Computed values

SnSO4 (Pnma)
functional: HSE06
computed direct band gap: 5.41 eV
computed fundamental gap including spin–orbit effects: 5.23 eV
computed lowest direct bandgap including spin-orbit interaction: 5.38 eV